DFT results

LaMnSiN (P4/nmm), -1.2% uniaxial strain along [001] by PBEsol → volume 15.1 Å³/atom
Sn$_{2}$InPd$_{3}$ (P6/mmm), at the lattice parameters of Ni$_{3}$InSn$_{2}$ by PBEsol → elastic constant C33 432.8 GPa, elastic constant C44 68.36 GPa, Poisson's ratio (Hill average) 0.366, longitudinal speed of sound in a polycrystal 5.911 km/s, transverse speed of sound in a polycrystal 2.717 km/s, elastic Debye temperature 356.0 K